B<sub>4</sub>C<sub>4</sub>LuY (space group #83)
functional: r2SCAN
density of states within about 0.4 eV of the Fermi level: 0.161 states/eV per atom
shear modulus (Hill average): 130.1 GPa
Young's modulus (Hill average): 317.0 GPa
energy of mixing from YB2C2 and LuB2C2 in the P4/mbm structure: 2.530 meV/atom
Poisson's ratio (Hill average): 0.218
longitudinal speed of sound in a polycrystal: 7.806 km/s